pristine Cu(111), surface Cu atom (bonded to H and 9 Cu, and to Si of the adsorbate; 0.1 Å above the adsorbate-free surface's top heavy atom; one of 2 alike) beside intact adsorbed SiH2Me2, adsorbed at a surface density of 1.14 × 10¹⁴ per cm² by r²SCAN+rVV10 -> interatomic distance between bonded Cu and H atoms 1.60 angstrom, shortest Cu-Cu bond distance 2.51 angstrom, maximum Cu–Cu bond length 2.57 angstrom, Cu(surface)-Si(adsorbate) bond distance 2.39 angstrom